First-principles data

α-quartz SiO₂(0001) with a geminal silanol density of 9.7 nm⁻², etch step (*O)2SiF(OH) + HF(g) + NH3(g) → (*O)2SiF2 + H2O(g) + NH3(g) (HF replacing OH, with NH3 as the proton's relay), simulation cell of 1.44 nm²
functional: r2SCAN+rVV10
ZPE contribution to the overall reaction energy (reactants and products both separated): 0.00 eV